| Formula | Method | Result |
|---|---|---|
| Im-3m Na(100) on Fm-3m LaSe(100) | r2SCAN+rVV10 | work of separation per unit area 0.569 J/m^2; smallest cross-interface atomic separation 2.85 Å; contact potential difference Φ(Na) − Φ(LaSe) 0.349 eV |
| Fm-3m Al(100) on Fm-3m Th(100) | r2SCAN+rVV10 | work of separation per unit area 2.41 J/m^2; smallest cross-interface atomic separation 2.93 Å; contact potential difference Φ(Al) − Φ(Th) 0.637 eV |
| CrCl3(0001) (R-3) on MoSe2(0001) (P6_3/mmc) | r2SCAN+rVV10 | work of separation per unit area 0.302 J/m^2; smallest cross-interface atomic separation 3.69 Å; interface dipole potential -0.0609 eV |
| MgGeAs2(100) (I-42d) on ZnO(10-10) (P6_3mc) | r2SCAN+rVV10 | work of separation per unit area 1.32 J/m^2; smallest cross-interface atomic separation 1.94 Å; interface dipole potential 0.650 eV |